Simulation summary

* CuAl2-type Ta$_{2}$Ni: SevenNet-l3i5 (machine-learned potential) (remark: without LO-TO splitting) highest zone-center phonon frequency 305 cm⁻¹
* V$_{4}$In$_{3}$ [P6/mmm, hexagonal], cell parameters taken from Ti$_{4}$In$_{3}$: AM05+SOC (remark: doubtful) largest spin moment on one atom 1.023 μB
* Ca$_{2}$MgNBi [P4/mmm, tetragonal]: r2SCAN meta-GGA elastic constant C44 66.64 GPa, Poisson's ratio (Hill average) 0.175, longitudinal speed of sound in a polycrystal 5.170 km/s, transverse speed of sound in a polycrystal 3.246 km/s, elastic Debye temperature 383.9 K
* Sn$_{7}$STe$_{6}$ [R$\bar{3}$m, rhombohedral]: DFT (PBEsol) volume 29.9 Å³ per atom
* YCuMo$_{2}$O$_{8}$ [P$\bar{1}$, triclinic]: r2SCAN meta-GGA hole mass (harmonic mean over directions) 2.297 m_e, shear modulus (Hill average) 45.55 GPa, Young's modulus (Hill average) 116.9 GPa, Poisson's ratio (Hill average) 0.283, longitudinal speed of sound in a polycrystal 5.405 km/s
* Ti$_{2}$CSi [Imm2, orthorhombic]: vdW-DF2 computed band gap 0.00 eV
* TaAlIr3 [Cmcm]: DFT (PBEsol) elastic Debye temperature 321.7 K
* SrTlSCl [R3m]: sX-LDA computed band gap 3.04 eV
* RbCl2F [P4/mmm]: r2SCAN meta-GGA lattice constant a 3.950 Å, lattice constant c 6.913 Å, density 2.700 g/cm³, mean distance to the nearest neighbour 2.338 Å
* SrScSb [P4/nmm, tetragonal]: r2SCAN meta-GGA formation energy -0.93 eV per atom
* SrAlGaB$_{2}$O$_{7}$ [R3, rhombohedral]: WC (remark: doubtful: it includes the strain energy of another functional's geometry) energy of mixing from SrGa2B2O7 and SrAl2B2O7 in the R32 structure -1.922 meV/atom
* Mg$_{6}$Se$_{5}$O [P31m, trigonal]: r2SCAN meta-GGA formation energy -1.65 eV per atom